Computed values

Crystal & Space group & System & experiment & Method & Result \\
\hline
NbNiSi4 & F222 & - & - & PBE & a-axis lattice constant 4.609 Å; b-axis length 8.071 Å; lattice parameter c 8.964 Å; crystal density 5.258 g/cm³; mean nearest-neighbour distance 2.601 Å; shortest Si nearest-neighbour distance 2.594 Å \\
Ni$_3$CoSi$_4$ & #146 & biaxially strained by -1% in the (0001) plane & - & PBEsol & a-axis lattice constant 6.229 Å; lattice parameter c 7.722 Å; crystal density 6.669 g/cm³; mean nearest-neighbour distance 2.322 Å; shortest Ni nearest-neighbour distance 2.325 Å; maximum distance from Ni to its first-shell neighbors 2.755 Å \\
Ta$_2$Mn$_2$O$_7$ & #227 & FM & - & PBE & a-axis lattice constant 10.35 Å; crystal density 6.999 g/cm³; mean nearest-neighbour distance 2.048 Å \\
fluorite-type cobalt disilicide & - & 3 GPa & CoSi2 (cubic, Fm-3m) at ambient pressure: a = 5.364 Å, density = 4.95 g/cm³ & r²SCAN & a-axis lattice constant 5.288 Å; crystal density 5.171 g/cm³; mean nearest-neighbour distance 2.290 Å; shortest Co nearest-neighbour distance 2.290 Å; maximum distance from Co to its first-shell neighbors 2.290 Å; ΔV/V -1.446 % \\
LiOsCa2O6 & Fm-3m & at 12 GPa & - & PBE & a-axis lattice constant 7.481 Å; crystal density 5.921 g/cm³; mean nearest-neighbour distance 2.019 Å; shortest Ca nearest-neighbour distance 2.645 Å; maximum distance from Ca to its first-shell neighbors 2.645 Å; ΔV/V -8.922 % \\
SnSi$_5$C$_3$Ge$_3$ & #8 & - & - & r²SCAN & a-axis lattice constant 19.71 Å; b-axis length 3.137 Å; lattice parameter c 6.177 Å; crystal density 4.471 g/cm³; mean nearest-neighbour distance 2.045 Å; lattice angle β of the conventional cell 93.94 degrees \\
TiSiC$_2$ & #160 & uniaxial [0001] strain of +1.2% & - & PBEsol & a-axis lattice constant 3.161 Å; lattice parameter c 16.18 Å; crystal density 3.558 g/cm³; mean nearest-neighbour distance 1.935 Å; shortest Ti nearest-neighbour distance 1.994 Å; maximum distance from Ti to its first-shell neighbors 2.088 Å \\
Mo$_5$Ti$_3$N$_8$ & #25 & uniaxial [001] strain of +1.5% & - & r²SCAN & a-axis lattice constant 2.852 Å; b-axis length 11.14 Å; lattice parameter c 5.018 Å; crystal density 7.660 g/cm³; mean nearest-neighbour distance 2.150 Å; shortest Ti nearest-neighbour distance 2.149 Å \\
Al$_3$Hf$_3$C$_5$ & #194 & biaxially strained by -1% in the (0001) plane & - & PBEsol & a-axis lattice constant 3.274 Å; lattice parameter c 27.40 Å; crystal density 8.831 g/cm³; mean nearest-neighbour distance 2.110 Å; shortest C nearest-neighbour distance 1.890 Å; maximum distance from C to its first-shell neighbors 2.323 Å \\
15R-silicon carbide & - & uniaxial [0001] strain of +0.5% & unstrained SiC (15R, R3m): a = 3.07 Å (298 K), density = 3.21 g/cm³ & PBEsol & a-axis lattice constant 3.079 Å; lattice parameter c 37.99 Å; crystal density 3.203 g/cm³; mean nearest-neighbour distance 1.887 Å; shortest Si nearest-neighbour distance 1.886 Å; maximum distance from Si to its first-shell neighbors 1.902 Å \\
Al$_2$NiRu & #123 & - & - & PBEsol & a-axis lattice constant 2.971 Å; lattice parameter c 5.676 Å; crystal density 7.083 g/cm³; mean nearest-neighbour distance 2.534 Å; shortest Ni nearest-neighbour distance 2.532 Å; maximum distance from Ni to its first-shell neighbors 2.971 Å \\
PdNi3Si4 & Pm & -2% uniaxial strain along [001] & - & PBEsol & a-axis lattice constant 5.222 Å; b-axis length 3.430 Å; lattice parameter c 5.558 Å; crystal density 6.587 g/cm³; mean nearest-neighbour distance 2.292 Å; shortest Si nearest-neighbour distance 2.232 Å \\